Computed values

tetragonal Sc3Ni2Zn (P4/mmm, no. 123), +1.2% biaxial strain in the (100) plane by PET-OMat-S (machine-learned potential) → volume 17.0 Å³ per atom